{"formula": "hydroxylated (-111) surface of monoclinic HfO₂ with 2.3 terminal OH/nm² and 2.3 bridging OH/nm²", "case": "band of the rock of CH3 bonded to C (mixed with the twist of CH2 bonded to C and Zn; the lower in wavenumber of 2 such; 2 modes per cell) at the reacting site after the step O-H* + ZnEt2 → O-ZnEt* + C2H6, in-plane cell area of 1.3 nm²", "xc": "r2SCAN+rVV10", "remark": "such values missed their lab check in r2SCAN+rVV10; the product may have lower forms", "harmonic wavenumber (intensity-weighted mean) [cm-1]": 935, "harmonic wavenumber with D in place of H [cm-1]": 687}
{"formula": "Al(CH₃CH(CH₂)CH₃)Cl* → AlCl* + CH₃CH(CH₂)CH₃* on the Al/Ru-terminated RuAl(110) surface", "xc": "rev-vdW-DF2", "remark": "this method puts whole depositions too far uphill", "reaction energy (each species adsorbed separately) [eV]": -0.19}
{"formula": "SrTiO₃(001) (tetragonal, TiO₂-terminated), starting from the bare surface, with 2.5 O per square nanometre exchanged for 2 F apiece", "case": "removal of one surface atom as SrF2(g), surface area of 1.21 nm² per cell", "xc": "HSE06//r2SCAN+rVV10", "remark": "not checked against measurements; an upper bound", "removal energy (at the easiest site found, with any ligands taken from the surface) [eV]": 4.20}
{"formula": "near-interface C_O in an a-HfO₂/a-In₂O₃ stack", "case": "depth in a-In₂O₃ = 6.4 Å, relative to interface 1", "xc": "HISS", "remark": "one site in one model; shallow levels aren't counted; includes a wider rearrangement of the stack; a lower state of another sort isn't counted", "stable charge across the gap of amorphous In2O3 [e]": 6}
{"formula": "solid Pr(diglyme)(hfac)3", "case": "molecular crystal, SG P21/c, 4 f.u./primitive cell, disordered structure treated as ordered", "xc": "rev-vdW-DF2", "remark": "this method missed its lab check on differences between like compounds; this functional's sublimation energies depend on the pseudopotentials", "static sublimation energy (no vibrations) [kJ/mol]": 156.7, "sublimation enthalpy at 298 K (estimated as the static energy minus 2RT) [kJ/mol]": 151.8, "energy to separate the crystal into unrelaxed molecules [kJ/mol]": 173.6, "energy change of a free molecule on relaxing from its shape in the crystal [kJ/mol]": -16.9}
{"formula": "amorphous In-Ga oxide (In:Ga = 1:5)", "case": "O atom (bonded to 3 Ga; 3.29 Å from the defect) at an O vacancy (charge +2; the missing O was bonded to 3 Ga; nearest metals Ga at 1.9 Å, Ga at 2.2 Å, Ga at 2.8 Å, Ga at 3.0 Å and Ga at 3.3 Å)", "xc": "r2SCAN meta-GGA", "remark": "such values missed their lab check; a learned potential made the glass; includes a lasting rearrangement of the glass", "quadrupole coupling C_Q of ¹⁷O [MHz]": 5.73, "field-gradient asymmetry η": 0.39}
{"formula": "α-cristobalite SiO₂(101) with a single-silanol density of 4.9 nm⁻²", "case": "band of the symmetric Hf-C stretch of CH bonded to two C and Hf (mixed with the skeletal bend at Hf bonded to five C and three O; one mode per cell) at the reacting site before the step O-Hf(C5H5)(OH)2* + H2O → O-Hf(OH)3* + CpH (earlier: HfCp(NMe2)3 binds at O-H and loses NMe2 as HNMe2, then H2O replaces the grafted group's NMe2 with OH, releasing HNMe2 (twice)), in-plane cell area of 1.6 nm²", "xc": "r2SCAN+rVV10", "mean length of the stretching bonds [Å]": 2.505, "Cartesian force constant between the bond's two atoms (along the bond) [eV/Å²]": 3.2}
{"formula": "CH₃O* on tmm-precovered Ru(0001) (2.9 tmm/nm²)", "case": "1.02 nm² cell, tmm: trimethylenemethane", "xc": "rev-vdW-DF2", "shortest bond from adsorbate O to surface Ru [Å]": 2.15, "C-H bond length within the adsorbate [Å]": 1.10, "C-O bond length within the adsorbate [Å]": 1.42}